Calculated properties

Task: estimate the DFT-PBEsol result for InTi2N MAX phase.
Answer: superconducting coherence length in the clean limit 645 nm, product λ⟨ω²⟩ of EPC constant and mean square phonon frequency 489 meV², superconducting gap anisotropy on the Fermi surface 147 %, London penetration depth λL in the clean limit 72 nm and ωln 27.5 meV

Task: estimate the DFT-PBEsol result for tetragonal RhYGeH in P4/nmm.
Answer: superconducting coherence length in the clean limit 546 nm, product λ⟨ω²⟩ of EPC constant and mean square phonon frequency 807 meV², London penetration depth λL in the clean limit 62 nm and ωln 21.5 meV

Task: estimate the DFT-PBEsol result for orthorhombic ZnPtHf in Cmcm.
Answer: superconducting coherence length in the clean limit 292 nm, product λ⟨ω²⟩ of EPC constant and mean square phonon frequency 90 meV², superconducting gap anisotropy on the Fermi surface 93 %, London penetration depth λL in the clean limit 58 nm and ωln 10.6 meV

Task: estimate the DFT-PBEsol result for hexagonal AlGaCa2Si2 in P-6m2.
Answer: superconducting coherence length in the clean limit 200 nm, product λ⟨ω²⟩ of EPC constant and mean square phonon frequency 205 meV², superconducting gap anisotropy on the Fermi surface 74 %, London penetration depth λL in the clean limit 81 nm and ωln 12.6 meV

Q: What does DFT-PBEsol give for tetragonal CdBa2 in I4/mmm?
A: The superconducting coherence length in the clean limit is 1707 nm, the product λ⟨ω²⟩ of EPC constant and mean square phonon frequency is 25 meV², the London penetration depth λL in the clean limit is 68 nm, the ωln is 6.7 meV and the depairing current density Jd of the defect-free crystal is 1 MA/cm².

Q: What does DFT-PBEsol give for hexagonal AlB2 in P6/mmm?
A: The superconducting coherence length in the clean limit is 969 nm, the product λ⟨ω²⟩ of EPC constant and mean square phonon frequency is 1473 meV², the superconducting gap anisotropy on the Fermi surface is 106 %, the London penetration depth λL in the clean limit is 26 nm and the ωln is 47.7 meV.

Task: estimate the DFT-PBEsol result for cubic Tl3Lu in Pm-3m.
Answer: superconducting coherence length in the clean limit 592 nm, product λ⟨ω²⟩ of EPC constant and mean square phonon frequency 38 meV², superconducting gap anisotropy on the Fermi surface 19 %, London penetration depth λL in the clean limit 37 nm and ωln 6.5 meV

Task: estimate the DFT-PBEsol result for trigonal Pd2CeLiP2 in P-3m1.
Answer: superconducting coherence length in the clean limit 237 nm, product λ⟨ω²⟩ of EPC constant and mean square phonon frequency 172 meV², superconducting gap anisotropy on the Fermi surface 97 %, London penetration depth λL in the clean limit 99 nm and ωln 12.6 meV

Task: estimate the DFT-PBEsol result for tetragonal Al2Ga2Ca in I4/mmm.
Answer: superconducting coherence length in the clean limit 1060 nm, product λ⟨ω²⟩ of EPC constant and mean square phonon frequency 196 meV², London penetration depth λL in the clean limit 50 nm and ωln 15.0 meV

Q: What does DFT-PBEsol give for orthorhombic BaAsH in Cmcm?
A: The superconducting coherence length in the clean limit is 96 nm, the product λ⟨ω²⟩ of EPC constant and mean square phonon frequency is 669 meV², the superconducting gap anisotropy on the Fermi surface is 84 %, the London penetration depth λL in the clean limit is 102 nm and the ωln is 12.2 meV.

Q: What does DFT-PBEsol give for rock-salt InSe?
A: The superconducting coherence length in the clean limit is 67 nm, the product λ⟨ω²⟩ of EPC constant and mean square phonon frequency is 123 meV², the superconducting gap anisotropy on the Fermi surface is 22 %, the London penetration depth λL in the clean limit is 43 nm and the ωln is 8.8 meV.

Q: What does DFT-PBEsol give for cubic MgLa3 in Pm-3m?
A: The superconducting coherence length in the clean limit is 36 nm, the product λ⟨ω²⟩ of EPC constant and mean square phonon frequency is 72 meV², the superconducting gap anisotropy on the Fermi surface is 20 %, the London penetration depth λL in the clean limit is 64 nm and the ωln is 5.9 meV.

Q: What does DFT-PBEsol give for rhombohedral Sn2NaAs2 in R-3m?
A: The superconducting coherence length in the clean limit is 221 nm, the product λ⟨ω²⟩ of EPC constant and mean square phonon frequency is 60 meV², the superconducting gap anisotropy on the Fermi surface is 29 %, the London penetration depth λL in the clean limit is 90 nm and the ωln is 5.8 meV.

Task: estimate the DFT-PBEsol result for AgSe2 in Pa-3.
Answer: superconducting coherence length in the clean limit 161 nm, product λ⟨ω²⟩ of EPC constant and mean square phonon frequency 103 meV², superconducting gap anisotropy on the Fermi surface 25 %, London penetration depth λL in the clean limit 64 nm and ωln 9.4 meV

Q: What does DFT-PBEsol give for B19 RhMo in Pmma?
A: The superconducting coherence length in the clean limit is 344 nm, the product λ⟨ω²⟩ of EPC constant and mean square phonon frequency is 237 meV², the superconducting gap anisotropy on the Fermi surface is 88 %, the London penetration depth λL in the clean limit is 35 nm and the ωln is 20.5 meV.

Q: What does DFT-PBEsol give for B2 MgLu in Pm-3m?
A: The superconducting coherence length in the clean limit is 2901 nm, the product λ⟨ω²⟩ of EPC constant and mean square phonon frequency is 98 meV², the London penetration depth λL in the clean limit is 50 nm and the ωln is 10.2 meV.